An O atom (bonded to 2 In, 1 Ga and 1 Zn; 2.78 Å from the defect) at interstitial H (charge +1; as a hydroxyl; nearest metals Ga at 2.6 Å, In at 2.6 Å, Zn at 2.6 Å, Zn at 2.9 Å and Ga at 3.2 Å) in glassy InGaZnO₄ was studied in LAK on r2SCAN geometries (remark: such values missed their lab check; a learned potential made the glass; includes a lasting rearrangement of the glass), where its C_Q(¹⁷O) equals -0.70 MHz.